ωB97M-V//PBE0-D3(BJ) predicts that the gas-phase reaction WOF4 + SiH4 → W(O)HF3 + SiH3F (remark: not checked against measurements) has an enthalpy of activation at 298 K (one step, relative to separated reactants) of 98.2 kJ/mol, a one-step free-energy barrier at T = 298 K and p = 1 bar, measured from the isolated reactants of 139 kJ/mol, a one-step free-energy barrier at T = 500 K and p = 1 bar, measured from the isolated reactants of 167 kJ/mol and a one-step free-energy barrier at T = 700 K and p = 1 bar, measured from the isolated reactants of 196 kJ/mol.
harmonic transition-state theory on optB88-vdW//rev-vdW-DF2 gives the reaction MoCp(CO)2(NO)* → MoCp(CO)2* + NO* on Mo(110) precovered with 1.7 (Cp) per nm² (supercell area of 1.75 nm²) (remark: the same calculation in rev-vdW-DF2 missed its lab check on clean surfaces' barriers; the barrier may be too high, as the path starts above the reactants' lowest state; may be too fast, as any rise to the separated fragments isn't counted) a log10 of the reactive sticking probability at 300 °C, assuming no blocking by the layer of 0.0.